Crystal  System  Method  Remark  Result
acac* → CH3C(O)CC(CH3)O* + H* step on the Co/Si-terminated (110) facet of CoSi2  acac: acetylacetonate  harmonic transition-state theory on RPBE//rev-vdW-DF2  -  log10 of the forward rate constant in s⁻¹ at 200 °C 7.3; log10 of the forward rate constant in s⁻¹ at 300 °C 8.4; log10 of the forward rate constant in s⁻¹ at 400 °C 9.2
elementary step CO2* → CO* + O* on Si-terminated MoSi2(112) (tetragonal phase) at an initial O* coverage of 12.1 nm⁻²  simulation cell of 1.24 nm² in the surface plane  harmonic transition-state theory on RPBE//rev-vdW-DF2  the surface itself rearranges; the layer rearranges into a higher form than its reference, and a lower one may exist; the layer has a lower arrangement that the search missed; the barrier may be too high, as the path starts above the reactants' lowest state; may include a further rebuilding of the surface; the reactant is unbound in this method, so this means little  log10 of the forward rate constant in s⁻¹ at 200 °C 6.6; log10 of the forward rate constant in s⁻¹ at 300 °C 8.2; log10 of the forward rate constant in s⁻¹ at 400 °C 9.4
reaction Ti(N(CH3)2)2Cl2* → Ti(N(CH3)2)Cl2* + N(CH3)2* on Al-terminated Al3Ti(110) precovered with 2.9 CH3CH(CH2)CH3 per nm²  simulation cell of 1.4 nm² in the surface plane  harmonic transition-state theory on RPBE//rev-vdW-DF2  the layer rearranges into a higher form than its reference, and a lower one may exist; the search may have missed a lower arrangement of the layer; may be too fast, as any rise to the separated fragments isn't counted; the reactant is unbound in this method, so this means little  log10 of the forward rate constant in s⁻¹ at 200 °C 7.1; log10 of the forward rate constant in s⁻¹ at 300 °C 8.3; log10 of the forward rate constant in s⁻¹ at 400 °C 9.1
reaction Ni(iPr-dad)2* → Ni(CH3CH(CH3)NCHCHNC(CH3)CH3)(iPr-dad)* + H* on Ni/Si-terminated NiSi(111) precovered with 0.6 iPr-dad per nm²  1.54 nm² cell, iPr-dad: 1,4-diisopropyl-1,4-diazabutadiene  harmonic transition-state theory on optB88-vdW//rev-vdW-DF2  the same calculation in rev-vdW-DF2 missed its lab check on clean surfaces' barriers; the layer rearranges into a higher form than its reference, and a lower one may exist; may be too fast, as any rise to the separated fragments isn't counted  log10 of the forward rate constant in s⁻¹ at 200 °C 6.7; log10 of the forward rate constant in s⁻¹ at 300 °C 8.1; log10 of the forward rate constant in s⁻¹ at 400 °C 9.0
reaction IrO(chd)* → Ir(chd)* + O* on Ir(211)  chd: 1,3-cyclohexadiene  harmonic transition-state theory on rev-vdW-DF2  this method missed its lab check on barriers; an adsorbate's ring lies on the surface, and has nearly left its metal; the saddle has no imaginary mode on a rigid slab  log10 of the forward rate constant in s⁻¹ at 200 °C 9.4; log10 of the forward rate constant in s⁻¹ at 300 °C 10.0; log10 of the forward rate constant in s⁻¹ at 400 °C 10.4
Al–ligand bond cleavage on Al-terminated NiAl(100) (Al(CH3CH(CH2)CH3)F* → AlF* + CH3CH(CH2)CH3*)  -  harmonic transition-state theory on RPBE//rev-vdW-DF2  the saddle has no imaginary mode on a rigid slab; the barrier may be too low, as DFT didn't follow the whole path  log10 of the forward rate constant in s⁻¹ at 200 °C 6.7; log10 of the forward rate constant in s⁻¹ at 300 °C 7.7; log10 of the forward rate constant in s⁻¹ at 400 °C 8.4; lg(k_rev/s⁻¹) at 300 °C, site-normalised, unit coverages 4.2
the reaction MoO2Br2* → MoOBr2* + O* on Mo(110) precovered with 10.7 NH per nm²  1.12 nm² cell  harmonic transition-state theory on optB88-vdW//rev-vdW-DF2  the same calculation in rev-vdW-DF2 missed its lab check on clean surfaces' barriers; the layer rearranges into a higher form than its reference, and a lower one may exist; the barrier may be far too high, as the path may not begin at the reactant's lowest pose; may be too fast, as any rise to the separated fragments isn't counted  log10 of the forward rate constant in s⁻¹ at 200 °C -0.5; log10 of the forward rate constant in s⁻¹ at 300 °C 1.8; log10 of the forward rate constant in s⁻¹ at 400 °C 3.4
the reaction Mo(CO)5* → Mo(CO)4* + CO* on Si-terminated Mo5Si3(110)  -  harmonic transition-state theory on RPBE//rev-vdW-DF2  a ligand is bound by another atom than usual  log10 of the forward rate constant in s⁻¹ at 200 °C 7.8; log10 of the forward rate constant in s⁻¹ at 300 °C 8.8; log10 of the forward rate constant in s⁻¹ at 400 °C 9.4
CH3OH* → CH3O* + H* on Rh(211) with 1.7 hfac ligands per nm² preadsorbed  1.78 nm² cell, hfac: hexafluoroacetylacetonate  harmonic transition-state theory on optB88-vdW//rev-vdW-DF2  the same calculation in rev-vdW-DF2 missed its lab check on clean surfaces' barriers; the layer has a lower arrangement that the search missed; the search may have missed a lower arrangement of the layer  log10 of the forward rate constant in s⁻¹ at 200 °C 3.6; log10 of the forward rate constant in s⁻¹ at 300 °C 5.3; log10 of the forward rate constant in s⁻¹ at 400 °C 6.5; lg(k_rev/s⁻¹) at 300 °C, site-normalised, unit coverages 3.1
reaction Al(C2H5)2(dmap)* → Al(C2H5)2* + dmap* on Al/Cu-terminated θ-CuAl2(101)  dmap: 1-dimethylamino-2-propoxide  harmonic transition-state theory on rev-vdW-DF2  this method missed its lab check on barriers  log10 of the forward rate constant in s⁻¹ at 200 °C 5.1; log10 of the forward rate constant in s⁻¹ at 300 °C 6.3; log10 of the forward rate constant in s⁻¹ at 400 °C 7.3; lg(k_rev/s⁻¹) at 300 °C, site-normalised, unit coverages 6.7; log₁₀ of the surface reaction probability per collision from the gas phase at 300 °C 0.0
H loss from SiH4* to give SiH3* and H* on the Si-terminated (110) facet of Mo3Si already carrying 6.7 I adatoms per nm²  simulation cell of 1.35 nm² in the surface plane  harmonic transition-state theory on rev-vdW-DF2  this method missed its lab check on clean surfaces' barriers; an adsorbed state may be short-lived; the layer rearranges into a higher form than its reference, and a lower one may exist  log10 of the forward rate constant in s⁻¹ at 200 °C 2.2; log10 of the forward rate constant in s⁻¹ at 300 °C 3.6; log10 of the forward rate constant in s⁻¹ at 400 °C 4.6
reaction Ru(EtCp)(dmpd)* → Ru(cyclo[C(CH2CH3)CCHCHCH])(dmpd)* + H* on Ru(10-15)  dmpd: 2,4-dimethylpentadienyl  harmonic transition-state theory on optB88-vdW//rev-vdW-DF2  the same calculation in rev-vdW-DF2 missed its lab check on barriers; the barrier may be far too high, as the path may not begin at the reactant's lowest pose; no saddle, as the path falls straight to the products  log10 of the forward rate constant in s⁻¹ at 200 °C 9.1; log10 of the forward rate constant in s⁻¹ at 300 °C 9.7; log10 of the forward rate constant in s⁻¹ at 400 °C 10.1
*CH3C(CH2)OH → *CH3C(CH2)O + *H over Pt(111)  -  harmonic transition-state theory on RPBE//rev-vdW-DF2  -  log10 of the forward rate constant in s⁻¹ at 200 °C 5.3; log10 of the forward rate constant in s⁻¹ at 300 °C 6.5; log10 of the forward rate constant in s⁻¹ at 400 °C 7.4; lg(k_rev/s⁻¹) at 300 °C, site-normalised, unit coverages 5.0; log₁₀ of the surface reaction probability per collision from the gas phase at 300 °C -8.5
Ru(CH3C(CH)C(CH2)CH3)(CO)3* → Ru(CO)3* + CH3C(CH)C(CH2)CH3* on the Al/Ru-terminated RuAl(110) surface  -  harmonic transition-state theory on RPBE//rev-vdW-DF2  the barrier may be far too high, as the path may not begin at the reactant's lowest pose  log10 of the forward rate constant in s⁻¹ at 200 °C 7.5; log10 of the forward rate constant in s⁻¹ at 300 °C 8.7; log10 of the forward rate constant in s⁻¹ at 400 °C 9.5; lg(k_rev/s⁻¹) at 300 °C, site-normalised, unit coverages 7.2
reaction Hf(HN(CH3)2)(N(CH3)2)(NH2)(Cp)* → Hf(N(CH3)2)(NH2)(Cp)* + HN(CH3)2* on Hf/N-terminated HfN(100)  -  harmonic transition-state theory on rev-vdW-DF2  this method missed its lab check on barriers; the barrier may be far too high, as the path may not begin at the reactant's lowest pose; no saddle, as the path falls straight to the products  log10 of the forward rate constant in s⁻¹ at 200 °C 7.9; log10 of the forward rate constant in s⁻¹ at 300 °C 8.9; log10 of the forward rate constant in s⁻¹ at 400 °C 9.6; lg(k_rev/s⁻¹) at 300 °C, site-normalised, unit coverages 1.9
surface reaction SiI2CH3* → CH3* + SiI2* on C54 TiSi2(131) (Si/Ti termination, a < b < c setting)  -  harmonic transition-state theory on rev-vdW-DF2  this method missed its lab check on barriers; only an estimate, as no saddle converged  log10 of the forward rate constant in s⁻¹ at 200 °C -1.5; log10 of the forward rate constant in s⁻¹ at 300 °C 1.1; log10 of the forward rate constant in s⁻¹ at 400 °C 2.9; lg(k_rev/s⁻¹) at 300 °C, site-normalised, unit coverages 8.0
surface reaction Si3H8* → SiH3SiHSiH3* + H* on CoSi (100), Co/Si-terminated, carrying 1.9 EtCp per nm² beforehand  simulation cell of 1.56 nm² in the surface plane  harmonic transition-state theory on optB88-vdW//rev-vdW-DF2  the same calculation in rev-vdW-DF2 missed its lab check on clean surfaces' barriers; it may split as it lands; the barrier may be too high, as the path starts above the reactants' lowest state  log10 of the forward rate constant in s⁻¹ at 200 °C 8.1; log10 of the forward rate constant in s⁻¹ at 300 °C 9.0; log10 of the forward rate constant in s⁻¹ at 400 °C 9.7
Al(CH3)2Cl* → Al(CH3)2* + Cl* on the Al-terminated Ni2Al3(10-11) surface  -  harmonic transition-state theory on RPBE//rev-vdW-DF2  -  log10 of the forward rate constant in s⁻¹ at 200 °C 10.1; log10 of the forward rate constant in s⁻¹ at 300 °C 10.6; log10 of the forward rate constant in s⁻¹ at 400 °C 10.9; lg(k_rev/s⁻¹) at 300 °C, site-normalised, unit coverages 8.9; log₁₀ of the surface reaction probability per collision from the gas phase at 300 °C -0.2
splitting of surface-bound WO2F2 into adsorbed WO2F and one fluorine adatom on the silicon-terminated (112) face of tetragonal WSi2 precovered with 4.8 oxygen atoms per square nanometer  simulation cell of 1.24 nm² in the surface plane  harmonic transition-state theory on r²SCAN+rVV10//rev-vdW-DF2  the same calculation in rev-vdW-DF2 missed its lab check on clean surfaces' barriers; the surface itself rearranges; the barrier may be too high, as the path starts above the reactants' lowest state; the saddle has no imaginary mode on a rigid slab  log10 of the forward rate constant in s⁻¹ at 200 °C 6.9; log10 of the forward rate constant in s⁻¹ at 300 °C 7.9; log10 of the forward rate constant in s⁻¹ at 400 °C 8.6; lg(k_rev/s⁻¹) at 300 °C, site-normalised, unit coverages 3.1
surface step CHOH* → CH* + OH* on Al-terminated ZrAl3(110) with the D0₂₃ structure  -  harmonic transition-state theory on rev-vdW-DF2  this method missed its lab check on barriers  log10 of the forward rate constant in s⁻¹ at 200 °C 10.8; log10 of the forward rate constant in s⁻¹ at 300 °C 11.0; log10 of the forward rate constant in s⁻¹ at 400 °C 11.2; lg(k_rev/s⁻¹) at 300 °C, site-normalised, unit coverages -8.5